Computed values

| compound | system | method | remark | result |
|---|---|---|---|---|
| breaking of the Si-N bond by HF2⁻(aq) in SiN_x modeled as the cluster SiF3-NHSiF3 | microsolvated by 3 extra waters, 1 mol/L etchant, associative route | ωB97M-V/SMD//B3LYP-D4 | this method missed its lab check; in ωB97M-V/SMD it lies below a neighboring minimum, so is no barrier from that side | free energy of the second transition state (2 hydrogen transfers) with respect to the isolated reactants at 25 °C -21.3 kJ mol⁻¹ |
| H2F3⁻-induced splitting of Si(OSiH3)(OH)F-OSiH3 (SiO2 model cluster) at its Si–O bond under aqueous conditions | microsolvated by 3 extra waters, 1 mol/L etchant, associative route | ωB97M-V/SMD//B3LYP-D4 | this method missed its lab check; in ωB97M-V/SMD it lies below a neighboring minimum, so is no barrier from that side | relative Gibbs energy of TS2 (hydrogen transfer, 25 °C, separated reactants as zero) 30.4 kJ mol⁻¹ |
| rupture of the Zr–O linkage of Zr(OH)3-OZr(OH)3 (a molecular model of ZrO2) in water on attack by HO2⁻ (whose O–O linkage stays intact) | 3 extra explicit H2O, [etchant] = 1 M, incoming ligand coordinates to the metal first | PBE0-D3(BJ)/SMD//B3LYP-D4 | this method missed its lab check; in ωB97M-V/SMD it lies below a neighboring minimum, so is no barrier from that side; includes the metal's uptake of water; the metal may hold too few waters; forms with a further bridge, which can be much lower, were left out | relative Gibbs energy of TS2 (hydrogen transfer, 25 °C, separated reactants as zero) -96.1 kJ mol⁻¹ |
| acetic-acid cleavage of the Si–N bond in SiF3–N(SiH3)2 (Si3N4 cluster model) in aqueous solution | microsolvated by 3 extra waters, 1 mol/L etchant, associative route | LC-ωPBE-D3(BJ)/SMD//B3LYP-D4 | this method missed its lab check; in ωB97M-V/SMD it lies below a neighboring minimum, so is no barrier from that side | relative Gibbs energy of TS2 (hydrogen transfer, 25 °C, separated reactants as zero) 6.8 kJ mol⁻¹ |
| Ge-Ge bond oxidation of GeH2(OH)-GeH3 (germanium cluster model) by peracetic acid with HF in aqueous solution | stepwise oxidation by 1 molar preassociated etchant with 3 added explicit waters | ωB97M-V/SMD//B3LYP-D4 | this method missed its lab check; probably too high, as this functional overestimates saddles with a long O-O bond | free energy of the second transition state (formation of the Ge-O bond, cleavage of the Ge-Ge and O-O bonds and 2 hydrogen transfers) with respect to the isolated reactants at 25 °C 110.2 kJ mol⁻¹ |
| the aqueous cleavage of the Si-N bond of Si(NHSiH3)2F-NHSiH3 (a cluster model of silicon nitride) by acid hydrolysis with H3O⁺ | 3 further explicit waters, etchant at 1 mol/L, associative path | PBE0-D3(BJ)/SMD//B3LYP-D4 | this method missed its lab check; in ωB97M-V/SMD it lies below a neighboring minimum, so is no barrier from that side | relative Gibbs energy of TS2 (hydrogen transfer, 25 °C, separated reactants as zero) 31.7 kJ mol⁻¹; ΔG‡ for H transfer via TS3 measured from the separated reactants at 25 °C 26.3 kJ mol⁻¹ |
| aqueous Si-Ge scission with F⁻ as the etching species (SiH2(GeH3)-GeH3 cluster for SiGe) | associative path, 1 extra explicit water, 1 M etchant | LC-ωPBE-D3(BJ)/SMD//B3LYP-D4 | this method missed its lab check; no saddle was found, so a constrained structure stands in for it; with so few waters the separated reactants lie too high, so the etchant seems too reactive | ΔG(isolated reactants → transition state 2) for cleavage of the Si–Ge bond at 25 °C 50.3 kJ mol⁻¹; Gibbs energy ΔG of transition state 3 (silicon–oxygen bond formation) at 25 °C with respect to the reactants at infinite separation 58.1 kJ mol⁻¹ |
| Ti–O cleavage reaction Ti(OSiH3)2(OH)–OSiH3 + HF + H3O⁺ in water (titanium silicate cluster model) | 3 extra explicit H2O, [preassociated etchant] = 1 M, via initial coordination of the entering group to the metal | r2SCAN-D4/SMD//B3LYP-D4 | this method missed its lab check; in ωB97M-V/SMD it lies below a neighboring minimum, so is no barrier from that side; includes the metal's uptake of water; the metal may hold too few waters; forms with a further bridge, which can be much lower, were left out | relative Gibbs energy of TS2 (hydrogen transfer, 25 °C, separated reactants as zero) -26.2 kJ mol⁻¹ |
| Si-H cleavage by OH⁻(aq) in SiH(SiH3)2-H (cluster model for Si) | microsolvated by 2 extra waters, 1 mol/L etchant, associative route | PBE0-D3(BJ)/SMD//B3LYP-D4 | this method missed its lab check; no saddle was found, so a constrained structure stands in for it | ΔG(isolated reactants → transition state 2) for cleavage of the Si–H bond at 25 °C 50.0 kJ mol⁻¹ |
| wet-etch scission of the Si-N bond in the silicon oxynitride cluster Si(OSiH3)(NH2)2-NHSiH3 by HF plus H3PO4 | associative route in 1 M pre-associated etchant with 3 extra explicit solvent waters | ωB97M-V/C-PCM//B3LYP-D4 | this method missed its lab check; in ωB97M-V/SMD it lies below a neighboring minimum, so is no barrier from that side | relative Gibbs energy of TS2 (hydrogen transfer, 25 °C, separated reactants as zero) -37.8 kJ mol⁻¹ |